r²SCAN+rVV10 run on orthorhombic HF (space group Cmcm, No. 63) finished: K/μ = 1.92, longitudinal sound velocity = 3.96 km s⁻¹, sound velocity v_T (shear mode) = 2.20 km s⁻¹, v_m = 2.45 km s⁻¹, Debye characteristic temperature = 360 K, minimum lattice thermal conductivity = 1.1 W/m·K [expt.: HF (solid, Cmc21): Debye temperature 177 K (calorimetric, from low-temperature heat capacity)]
r²SCAN+U run on MgV6O15 (space group Cm) finished: minimum V–O interatomic distance = 1.56 Å, minimum Mg–O interatomic distance = 1.99 Å